formula & system & method & remark & result \\
\hline
Ru(0001), with a full layer of H in fcc hollows & C atom (in C6H19N2Si, which has no bond to the surface; bonded to 3 H and N; C-N 1.46 Å) of reacted SiMe2(NMe2)2 (turned into C6H19N2Si (with H from the slab, with no bond to the surface)), coverage 0.99 per nm² & r2SCAN on r2SCAN+rVV10 geometries & other products may be lower; the hole is probably overscreened in this small cell; a charge-transfer final state, so the main line may lie higher & Bader charge of C (with the core hole, counting its charge) -0.76 e; adsorbate's gain of Bader electrons with the core hole (which overstates the charge transfer) 0.41 \\
amorphous SiO$_2$ with a surface OH density of 4.1 nm⁻² & C atom (in C2H8NSi; bonded to 3 H and N; one of 2 alike) of the adsorbed product of the step O-SiH(NMe2)2* → O-SiH2(NMe2)* + MeN=CH2 (earlier: SiH(NMe2)3 binds at O-H and loses NMe2 as HNMe2), adsorbed at an areal density of 0.69/nm² & r2SCAN on r2SCAN+rVV10 geometries & one small patch, and a learned potential made the glass; the surface is metastable, as it has a lower form; the product may have lower forms & Bader charge of C (ground state) 0.36 e; Bader charge of C (with the core hole, counting its charge) -0.79 e; adsorbate's gain of Bader electrons with the core hole (which overstates the charge transfer) 0.07; range of the initial-state C 1s shifts over the like atoms (highest less lowest) 0.14 eV \\
hydroxylated α-Al$_2$O$_3$(0001) surface with 15.3 bridging OH groups per nm² & C atom (in a molecule with no bond to the surface; bonded to 3 F and C; one of 2 alike) of intact adsorbed hexafluoroacetylacetone (enol), adsorbed at an areal density of 0.73/nm² & r2SCAN on r2SCAN+rVV10 geometries & at best metastable, as a reacted form is lower; less sure, as electrons probably drifted into a level that the hole pulls down & Bader charge of C (with the core hole, counting its charge) 0.91 e; adsorbate's gain of Bader electrons with the core hole (which overstates the charge transfer) 0.14 \\
hydroxylated monoclinic HfO$_2$($\bar{1}$11) surface (2.3 terminal OH/nm², 2.3 bridging OH/nm²) & C atom (bonded to 3 H and O; one of 3 alike) of intact adsorbed SiPh(OMe)3, adsorbed at an areal density of 0.76/nm² & r2SCAN on r2SCAN+rVV10 geometries & - & Bader charge of C (ground state) 0.39 e; Bader charge of C (with the core hole, counting its charge) -0.62 e; adsorbate's gain of Bader electrons with the core hole (which overstates the charge transfer) 0.14; range of the initial-state C 1s shifts over the like atoms (highest less lowest) 0.57 eV \\
bare Mo(110) & C atom (bonded to 3 H and N; 2.8 Å above the adsorbate-free surface's top heavy atom; one of 4 alike) of intact adsorbed Sn(NMe2)4, coverage 0.89 per nm² & r2SCAN on r2SCAN+rVV10 geometries & at best metastable, as a reacted form is lower & Bader charge of C (ground state) 0.32 e; Bader charge of C (with the core hole, counting its charge) -0.80 e; adsorbate's gain of Bader electrons with the core hole (which overstates the charge transfer) 0.56; range of the initial-state C 1s shifts over the like atoms (highest less lowest) 0.14 eV \\